[DD-RSH-CAM] ZnTe (space group F-43m), interstitial Mo: minimum Mo–Zn interatomic distance in charge state +3 = 2.90 Å, minimum Mo–Zn interatomic distance in charge state +2 = 2.85 Å, minimum Mo–Zn interatomic distance in charge state +1 = 2.79 Å, minimum Mo–Zn interatomic distance in charge state 0 = 2.68 Å